First-principles data

Task: estimate the DFT (r2SCAN) result for strontium hexafluorotitanate (SrTiF6) (R-3m, No. 166) (biaxially strained by -0.75% in the (0001) plane).
Answer: E(ε) − E(0) 0.702 meV/atom and average of the two in-plane principal stresses (tension taken as positive) -1.192 GPa

Task: estimate the DFT (r2SCAN) result for InGa2P3 (I-4m2, No. 119) (biaxially strained by -3% in the (001) plane).
Answer: E(ε) − E(0) 17.07 meV/atom and average of the two in-plane principal stresses (tension taken as positive) -4.260 GPa

Task: estimate the DFT (PBEsol) result for Cu2HgSiS4 (Pc, No. 7) (shear strain of +3% between the [001] and [010] directions).
Answer: E(ε) − E(0) 1.463 meV/atom and stress in shear 0.830 GPa

Task: estimate the DFT (r2SCAN) result for ZB gallium arsenide (uniaxially strained by +1.2% along [111]).
Answer: E(ε) − E(0) 1.369 meV/atom and σ_uniaxial (tensile > 0) 1.700 GPa

Task: estimate the MEAM (force field) result for hexagonal close-packed iridium (biaxially strained by +3.6% in the (11-20) plane).
Answer: E(ε) − E(0) 80.90 meV/atom and average of the two in-plane principal stresses (tension taken as positive) 23.91 GPa

Q: What does DFT (PBEsol) give for KTlS3 (Cmc2_1, No. 36) (shear strain of +3.38% between the [001] and [010] directions)?
A: The E(ε) − E(0) is 0.804 meV/atom and the stress in shear is 0.300 GPa.

Task: estimate the DFT (r2SCAN) result for HfSiO4 (I41/amd) (-3% uniaxial strain along [110], other dimensions held).
Answer: E(ε) − E(0) 9.940 meV/atom and σ_uniaxial (tensile > 0) -10.10 GPa

Q: What does MACE-MPA-0+D3(BJ) (machine-learned potential) give for InGa7Se6S2 (P3m1, No. 156) (uniaxially strained by +1% along [11-20])?
A: The E(ε) − E(0) is 0.548 meV/atom and the σ_uniaxial (tensile > 0) is 0.706 GPa.

Task: estimate the DFT (r2SCAN) result for CO2 (C2) (-3% biaxial strain in the (001) plane).
Answer: E(ε) − E(0) 16.20 meV/atom and average of the two in-plane principal stresses (tension taken as positive) -9.727 GPa

Q: What does PET-MAD-S 1.6 (machine-learned potential) give for SrCaS2 (R-3m) (+3% biaxial strain in the (10-10) plane, other dimensions held)?
A: The E(ε) − E(0) is 18.35 meV/atom and the average of the two in-plane principal stresses (tension taken as positive) is 3.619 GPa.

Task: estimate the DFT (r2SCAN) result for brownmillerite Sr2In2O5 (Ima2, No. 46) (biaxially strained by +2.4% in the (100) plane).
Answer: E(ε) − E(0) 8.951 meV/atom and average of the two in-plane principal stresses (tension taken as positive) 3.772 GPa

Q: What does vdW-DF2 give for Mg3BN3 (P63/mmc) (+1% biaxial strain in the (11-20) plane)?
A: The E(ε) − E(0) is 1.456 meV/atom and the average of the two in-plane principal stresses (tension taken as positive) is 1.904 GPa.

Q: What does MACE-MPA-0 (machine-learned potential) give for ordered CaAs0.25P2.75 (P1, No. 1) (biaxially strained by -2% in the (100) plane)?
A: The E(ε) − E(0) is 3.612 meV/atom and the average of the two in-plane principal stresses (tension taken as positive) is -1.313 GPa.

Q: What does DFT (r2SCAN) give for Li2Tl2STe3 (C2, No. 5) ((001) in-plane biaxial strain of +1%, no out-of-plane cell relaxation)?
A: The E(ε) − E(0) is 1.193 meV/atom and the average of the two in-plane principal stresses (tension taken as positive) is 0.597 GPa.

Task: estimate the DFT (PBEsol) result for chalcopyrite CuGaS2 (I-42d) (+0.75% biaxial strain in the (001) plane).
Answer: E(ε) − E(0) 0.654 meV/atom and average of the two in-plane principal stresses (tension taken as positive) 0.761 GPa

Q: What does WC give for BeZnGe2As4 (I-4, No. 82) (uniaxially strained by -0.5% along [110])?
A: The E(ε) − E(0) is 0.208 meV/atom and the σ_uniaxial (tensile > 0) is -0.602 GPa.

Task: estimate the DFT (LDA) result for Mg2AgAlSe4 (I-42m) (+0.8% biaxial strain in the (001) plane).
Answer: E(ε) − E(0) 0.471 meV/atom and average of the two in-plane principal stresses (tension taken as positive) 0.397 GPa

Task: estimate the r²SCAN+rVV10 result for ordered ZnSe0.75Te0.25 (Pmm2, No. 25) (shear strain of +1.8% between the [100] and [001] directions).
Answer: E(ε) − E(0) 0.367 meV/atom and stress in shear 0.275 GPa

Task: estimate the DFT (PBEsol) result for CuAg2C3N3S3 (Cm, No. 8) (biaxially strained by +1.2% in the (001) plane).
Answer: E(ε) − E(0) 0.900 meV/atom and average of the two in-plane principal stresses (tension taken as positive) 0.601 GPa

Q: What does DFT (LDA) give for SrHgSi (P6_3/mmc, No. 194) (uniaxially strained by +1.6% along [0001])?
A: The E(ε) − E(0) is 1.250 meV/atom and the σ_uniaxial (tensile > 0) is 1.048 GPa.

Task: estimate the DFT (r2SCAN) result for alpha-PbO2-type tin dioxide (biaxially strained by +1.6% in the (001) plane).
Answer: E(ε) − E(0) 6.051 meV/atom and average of the two in-plane principal stresses (tension taken as positive) 4.987 GPa

Q: What does SevenNet-l3i5 (machine-learned potential) give for Ga3Al2Bi3Sb2 (C2, No. 5) (biaxially strained by +0.8% in the (001) plane)?
A: The E(ε) − E(0) is 0.669 meV/atom and the average of the two in-plane principal stresses (tension taken as positive) is 0.409 GPa.

Q: What does DFT (PBEsol) give for In3Ga2P2Sb3 (R3m, No. 160) (+1% strain along [0001], no Poisson relaxation)?
A: The E(ε) − E(0) is 0.935 meV/atom and the σ_uniaxial (tensile > 0) is 1.042 GPa.

Q: What does DFT (PBEsol) give for ordered Al0.5Ga0.5N (R3m, No. 160) ((0001) in-plane biaxial strain of +1.6%, no out-of-plane cell relaxation)?
A: The E(ε) − E(0) is 8.401 meV/atom and the average of the two in-plane principal stresses (tension taken as positive) is 7.436 GPa.